DFT results

Zn2Ga3AlO8 [R-3m], +1.5% biaxial strain in the (0001) plane, other dimensions held by HSE06@PBE => calculated smallest direct gap 4.417 eV
Be$_2$TiGeO$_6$ [R3, #146] by DFT-PBEsol => calculated smallest direct gap 3.135 eV
ordered Mg$_{0.25}$Zn$_{0.25}$Cd$_{0.5}$O [Cmc2$_1$, #36], -1.2% biaxial strain in the (010) plane by DFT-r2SCAN => calculated smallest direct gap 1.017 eV
K$_2$TaVO$_6$ [Fm$\bar{3}$m, #225] by PBE+U => calculated smallest direct gap 0.760 eV
ordered W$_{0.25}$Mo$_{0.75}$Se$_2$ [P$\bar{6}$m2, #187], +1% uniaxial strain along [1-100] by HSE06@PBE => calculated smallest direct gap 1.942 eV
HfO$_2$ (hafnium oxide) [P4$_2$/nmc, #137], -1.6% uniaxial strain along [100] by GW (G0W0 from PBE) => calculated smallest direct gap 6.187 eV [experiment: unstrained HfO2 (phase not stated): smallest direct gap = 5.9 eV]
ZrSnO$_4$ [Cmmm, #65] by GW (G0W0 from PBE) => calculated smallest direct gap 3.415 eV
CaNa$_2$ZrS$_4$ [Pc, #7] by DFT-PBE => calculated smallest direct gap 1.808 eV
TiPdSi [F-43m] by GW (G0W0 from PBE) => calculated smallest direct gap 2.065 eV
ordered In$_{0.5}$Ga$_{0.5}$AlO$_3$ [R3, #146], -3.6% biaxial strain in the (0001) plane, other dimensions held by GW (G0W0 from PBE) => calculated smallest direct gap 5.633 eV
BiScO3 [R3c] by DFT-HSE06 => calculated smallest direct gap 4.261 eV
farringtonite (Mg$_3$P$_2$O$_8$) by WC => calculated smallest direct gap 5.125 eV
Ba$_4$InNbO$_8$ [C2/m, #12], at 3 GPa by HSE06@PBE => calculated smallest direct gap 4.744 eV
CdZn3S2Se2 [P3m1], on the lattice of MgZn3S2Se2 by HSE06@PBE => calculated smallest direct gap 1.709 eV
ordered Ge$_{0.5}$Si$_{0.5}$O$_2$ [R$\bar{3}$m, #166] by WC => calculated smallest direct gap 3.950 eV
MgCdTe2 [P-4m2], -1.2% uniaxial strain along [001] by PBE0@PBE => calculated smallest direct gap 2.929 eV